Calculated properties

rev-vdW-DF2 gives the band of the antisymmetric Sn-H stretch of SnH3 bonded to Si (one mode per cell) at the reacting site after the step SnH4(g) → SnH3* + H* (at the two atoms of one dimer (bare Si and bare Si)) on clean Si(001)-2×1 (2.4 nm² cell) (remark: the product may have lower forms) a harmonic vibrational wavenumber ν̃ of 1847 cm^-1. rev-vdW-DF2 gives the band of the Si-O stretch of OH bonded to Mo and Si (mixed with the motion of the slab's own bonds; one mode per cell) at the reacting site after the step Mo(CO)6 → Mo(CO)5* + CO on low-cristobalite SiO₂(101) (single-silanol coverage: 4.9 nm⁻²) (1.6 nm² cell) (remark: such values missed their lab check in r2SCAN+rVV10; the product may have lower forms) a harmonic vibrational wavenumber ν̃ of 856 cm^-1. r2SCAN+rVV10 predicts that the band of the Si-N stretch of NH2 bonded to Si (mixed with the motion of the slab's own bonds; 3 modes per cell) at the reacting site after the step N-H* + MoF6 → N-MoF5* + HF on β-phase Si₃N₄ (0001) surface with areal densities of 6.0 NH₂/nm² and 6.0 NH/nm² (1.5 nm² cell) (remark: such values missed their lab check in r2SCAN+rVV10; the product may have lower forms) has an ω_harm (intensity-weighted mean) of 860 cm^-1 and a harmonic frequency of the deuterated isotopologue (D replacing H) of 819 cm^-1. r2SCAN+rVV10 predicts that the band of the O-H stretch of hydrogen-bonded OH bonded to two Hf (the lower in wavenumber of 2 such; one mode per cell) at the reacting site before the step (O)2HfCl2* + H2O → (O)2HfCl(OH)* + HCl (earlier: HfCl4 binds at O-H and loses Cl as HCl, then the grafted group loses Cl as HCl to another O-H) on hydroxylated monoclinic HfO₂(1̄11) slab carrying 2.3 bridging and 2.3 terminal OH groups per square nanometer (1.3 nm² cell) (remark: such values missed their lab check in r2SCAN+rVV10) has a harmonic vibrational wavenumber ν̃ of 3220 cm^-1 and a harmonic frequency of the deuterated isotopologue (D replacing H) of 2347 cm^-1.